Calculations on Ag₄AuAl [#65] with r²SCAN yield an elastic constant (C44) of 49.2 GPa, an elastic constant (C55) of 60.2 GPa and an elastic constant (C66) of 40.2 GPa.

With r²SCAN, we obtain for CaPt₄Al₆ [#187] a resistivity times mean free path along worst axis of 18.3 ×10⁻¹⁶ Ω m².